Calculated properties

According to r2SCAN, rhombohedral Ga3TlK2F12 (R-3m, rhombohedral) has a conduction-band effective mass of 1.40 mₑ.
At the r2SCAN+rVV10 level, triclinic C16H8Br2F4N2 (P-1, triclinic) shows a ⟨V_Bader⟩(C) of 9.6 Å³, a ⟨V_Bader⟩(H) of 6.4 Å³, a ⟨V_Bader⟩(N) of 14.8 Å³, a ⟨V_Bader⟩(Br) of 33.2 Å³ and a ⟨V_Bader⟩(F) of 16.0 Å³.
According to r2SCAN+U, LiCuMnCl6 (P42nm) has an E_form of -1.23 eV atom⁻¹.
According to r2SCAN+rVV10, MoSe3SBr (P-1) has a volume of 24.8 Å³ per atom.
According to r2SCAN, monoclinic TlS2IO8 (C2/m, monoclinic) has a ⟨V_Bader⟩(Tl) of 30.0 Å³, a ⟨V_Bader⟩(S) of 3.8 Å³, a ⟨V_Bader⟩(I) of 25.9 Å³ and a ⟨V_Bader⟩(O) of 16.8 Å³.
According to r2SCAN+rVV10, triclinic C12H8FN3 (P-1, triclinic) has a second-order elastic constant C11 of 24.9 GPa, a second-order elastic constant C12 of 6.9 GPa, a second-order elastic constant C13 of 8.9 GPa, a second-order elastic constant C22 of 19.8 GPa, a second-order elastic constant C23 of 4.2 GPa and a second-order elastic constant C33 of 43.4 GPa.
According to r2SCAN+U, rhombohedral CoMg2F6 (R3, rhombohedral) has a Bader partial charge averaged over Mg sites of 1.79 e, a Bader partial charge averaged over Co sites of 1.55 e and a Bader partial charge averaged over F sites of -0.86 e.
According to r2SCAN+rVV10, RaSn3S4 (Pm) has a volume of 27.3 Å³ per atom.